| formula | symmetry | functional | remark | undoped Seebeck coefficient with scattering by density of states (900 K) [μV/K] |
|---|---|---|---|---|
| PtF4 | Fdd2 | r²SCAN + SOC | The undoped crystal's own electrons and holes change the coefficient by 10 μV/K or more up to 10¹⁸ per cm³ at 900 K, and the second set's often at heavier doping and lower temperature too. Those values hang on the gap, and on giving electrons and holes the same relaxation time. r2SCAN usually makes a gap too narrow. HSE06 gives these bands a gap of 3.33 eV; The holes are so heavy that they may hop rather than move in bands, which the calculation assumes | -516 |